Formula & Space group & Method & Result \\
\hline
K2CdGeO4 & No. 82 & r2SCANh & volume 16.5 Å³/atom \\
Cu2MgSiS4 & No. 63 & r2SCAN & net moment 0.00 μB/atom \\